Simulation summary

A Pr vacancy in rhombohedral CsPrS₂ (space group R-3m) (defect formation energy minimized over growth conditions) was studied in r2SCAN+rVV10 with HSE06 band edges (remark: further charges may be stable), where its charge-state -3 formation energy (EF at the VB maximum) equals 7.73 eV.
Within HSE, a complex of Sr substituting for Hf and an O vacancy in o-HfO₂ (space group Pca2₁) is found to have a trap level Et − Ev (1-/0) of 4.29 eV, a trap depth Ec − Et (1-/0) of 1.79 eV, a trap level Et − Ev (2-/1-) of 4.91 eV, a trap depth Ec − Et (2-/1-) of 1.18 eV, a trap level Et − Ev (4-/2-) of 5.57 eV and a trap depth Ec − Et (4-/2-) of 0.51 eV.
A vacancy of O next to a vacancy of O in alpha-quartz GeO2 (space group P3121) was studied in PBE0 (remark: v_O–v_O(+4) may not be converged), where its complex binding energy ((V(O)–V(O))⁴⁺ formed from V(O)²⁺ + V(O)²⁺, positive if bound) equals 0.07 eV.
A (010) slab of orthorhombic CdZn₃O₄ (space group Pmn2₁) (Zn₂O₂ termination above O) was studied in r²SCAN, where its energy of filled surface states above the top of the valence band equals 0.39 eV and its half the trace of the surface stress tensor (tensile positive) equals -1.5 N/m.